Q: What does transition-state theory on r2SCAN+rVV10 (no better than guessing on published processes) give for the initial uptake of bis(ethylcyclopentadienyl)ruthenium after the inhibitor thiophene (100 Pa; a full layer wherever it stays) on bare Ru(0001) versus methylated amorphous SiO₂ (SiOCH model) with 2.8 Si-CH₃ per nm² and 1.4 OH per nm² (P_prec = 10 Pa) (remark: this method missed its lab check on sticking probabilities; first steps on ideal surfaces, not a film's selectivity; one patch of a glass that a learned potential made; the slab may have a lower form; this approach missed its lab check on selectivity; uptake on Ru(0001) is rough; uptake on SiOCH may be too high)?
A: The log10[uptake rate on Ru(0001) / uptake rate on SiOCH] at 250 °C is 15.6 and the log10[uptake rate on Ru(0001) / uptake rate on SiOCH] at 350 °C is 12.2.